Calculated properties

According to DFT-r2SCAN, La<sub>4</sub>RhAu<sub>2</sub>In in R-3m, no. 166 has a density of states within about 0.2 eV of the Fermi energy of 0.615 states/eV per atom.
At the PBEsol+D3(BJ) level, ZnHgSb in P63mc shows a theoretical E<sub>g</sub> of 0.00 eV.
At the DFT-r2SCAN level, TiNb<sub>9</sub> in P4/mmm, no. 123 shows a theoretical E<sub>g</sub> of 0.00 eV.
According to DFT-PBEsol, KReF<sub>6</sub> in R-3m, no. 166 has a ΔE<sub>f</sub> of -2.38 eV per atom.
According to DFT-r2SCAN, LaRuSi2 in Cmcm (on the lattice of LaFeSi2) has a density of states within about 0.2 eV of the Fermi energy of 0.468 states/eV per atom.
At the DFT-r2SCAN level, V<sub>2</sub>Cr<sub>2</sub>Al<sub>5</sub> in Immm, no. 71 (remark: doubtful) shows a theoretical E<sub>g</sub> of 0.00 eV.
According to DFT-PBEsol, YZr4Mn5 in P4/mmm has a ΔE<sub>f</sub> of 0.03 eV per atom.
At the DFT-PBEsol level, Mo<sub>2</sub>CrNbN<sub>4</sub> in P-3m1, no. 164 shows a density of states within about 0.2 eV of the Fermi energy of 0.438 states/eV per atom, an arithmetic mean of the Voigt and Reuss shear moduli of 232.4 GPa, a Hill Young's modulus E<sub>H</sub> of 574.8 GPa, a C11 of 630.3 GPa, a C12 of 214.4 GPa and a C13 of 199.1 GPa.
According to DFT-r2SCAN, Sc<sub>2</sub>NiAlO<sub>6</sub> in R3, no. 146 has an average volume per atom of 10.0 Å³ per atom.
According to rVV10, C<sub>16</sub>H<sub>8</sub>N<sub>2</sub> in P-1, no. 2 (remark: doubtful: the cell isn't fully relaxed) has a m<sub>e</sub>* of 2.20 m0.
At the DFT (LDA) level, C<sub>3</sub>H<sub>3</sub>BrN<sub>2</sub>O<sub>3</sub> in P2<sub>1</sub>/m, no. 11 shows an average volume per atom of 10.5 Å³ per atom.
At the HSE06+D3 level, GaAlSe<sub>2</sub> in P-6m2, no. 187 shows an average volume per atom of 25.2 Å³ per atom.
At the DFT-r2SCAN level, Sc3RuCoGa4 in P-6 (-2.4% biaxial strain in the (0001) plane) shows a density of states within about 0.2 eV of the Fermi energy of 0.543 states/eV per atom, an energy difference ΔE with respect to the unstrained lattice of 11.35 meV/atom and an avg. in-plane stress (+ = tension) of -4.418 GPa.
At the DFT-r2SCAN level, Pt2NiSi in Fmmm shows an a-axis length of 7.282 Å, a b lattice parameter of 7.535 Å, a cell parameter along the c axis of 7.765 Å, a mass per unit volume of 14.87 g/cc and a nearest-neighbor distance averaged over all atoms of 2.425 Å.
At the SevenNet-0 (machine-learned potential) level, W<sub>2</sub>RhAl<sub>3</sub> in R-3m, no. 166 shows a lowest optical-branch frequency at the BZ center (negative for an imaginary mode) of 82.63 cm⁻¹.
According to PBEsol+D3(BJ), CdHgZn<sub>2</sub>Te<sub>4</sub> in Pm, no. 6 has a m<sub>e</sub>* of 0.04 m0.
According to rigid-ion Morse (force field), Ca<sub>3</sub>GeO<sub>5</sub> in P-43m, no. 215 (-1% biaxial strain in the (001) plane) has an energy difference ΔE with respect to the unstrained lattice of 0.549 meV/atom and an avg. in-plane stress (+ = tension) of -0.597 GPa.
At the MACE-MPA-0 (machine-learned potential) level, IrPtRh4Ni2Al8 in Imm2 (-1.5% uniaxial strain along [001]) shows an energy difference ΔE with respect to the unstrained lattice of 1.920 meV/atom and a uniaxial stress (tension positive) of -3.001 GPa.
At the SCAN level, Rb<sub>2</sub>CuRhF<sub>6</sub> in Fm-3m, no. 225 (remark: doubtful) shows a hole conductivity effective mass (directional harmonic mean) of 1.558 m0.
According to DFT-PBEsol, K4CdAs2 in R-3m has a Debye temperature Θ<sub>D</sub> from the average sound velocity of 170.3 K.
At the DFT-HSE06 level, AlNiO<sub>3</sub> in R3c, no. 161 (on the lattice of TiNiO3) shows a largest local spin magnetic moment μ<sub>spin</sub> of 1.304 μB.
According to vdW-DF-C09, IrNiCu<sub>3</sub>Al<sub>5</sub> in Cm, no. 8 (remark: doubtful: it includes the strain energy of another functional's geometry) has a ΔE<sub>f</sub> of -0.41 eV per atom.
According to r2SCAN+D4, C<sub>4</sub>H<sub>8</sub>N<sub>10</sub>S<sub>8</sub> in P-1, no. 2 has a static dielectric constant κ of 6.6.
At the DFT-r2SCAN level, a free-standing 2D crystal of chromium(III) oxychloride (+0.5% uniaxial strain in its plane, at right angles to a shortest lattice vector) shows a net magnetic moment μ of 1.00 μB/atom.
According to SevenNet-l3i5 (machine-learned potential), CsRbAu<sub>6</sub>Se<sub>4</sub> in Cm, no. 8 (remark: without LO-TO splitting) has a highest phonon wavenumber at q = 0 (without LO–TO splitting) of 188 cm⁻¹.
According to DFT (LDA), HfAu<sub>2</sub> in I4/mmm, no. 139 has a density of states within about 0.2 eV of the Fermi energy of 0.506 states/eV per atom and a mean carrier speed at the Fermi energy of 3.060 10⁵ m/s.
According to DFT-r2SCAN, In<sub>2</sub>Ga<sub>3</sub>Al<sub>2</sub>As<sub>7</sub> in R3m, no. 160 (on the lattice of In2Ga3Al2P7) has a theoretical E<sub>g</sub> (direct) of 1.058 eV.
At the HISS level, Ca<sub>3</sub>MgC<sub>6</sub> in Pm, no. 6 shows a theoretical E<sub>g</sub> of 2.10 eV.
According to mBEEF, Fr<sub>3</sub>RbBrCl<sub>3</sub> in Amm2, no. 38 has a ΔE<sub>f</sub> of -2.16 eV per atom.
At the MACE-MPA-0 (machine-learned potential) level, Cu4PdSn in C2 shows a bulk modulus K of 123 GPa.
At the TPSS level, Hg<sub>2</sub>Sn<sub>2</sub>S<sub>3</sub>Te in P4mm, no. 99 shows a theoretical E<sub>g</sub> of 0.00 eV.
According to DFT-r2SCAN, BaIn<sub>2</sub>SnO<sub>6</sub> in R-3, no. 148 (on the lattice of SrIn2SnO6) has a C33 of 157.9 GPa, a C44 of 35.13 GPa, a Poisson's ratio (Hill) of 0.325, a longitudinal wave speed c<sub>L</sub> in a polycrystal of 5.627 km/s, a polycrystalline shear wave velocity of 2.865 km/s and a Debye temperature Θ<sub>D</sub> from the average sound velocity of 382.0 K.